First-principles data

PdPbBi (P2_13) was studied in r2SCAN meta-GGA, where its E_f equals -0.15 eV atom⁻¹. Within r2SCAN meta-GGA, Zr6Cu3Bi2Sb7 (P-4m2) is found to have an E_f of -0.47 eV atom⁻¹. Within r2SCAN+rVV10, Hg3BeSe4 (I-42m) is found to have an E_f of -0.39 eV atom⁻¹. Within r2SCAN meta-GGA, MnAs2 (Pnnm) is found to have an E_f of -0.28 eV atom⁻¹.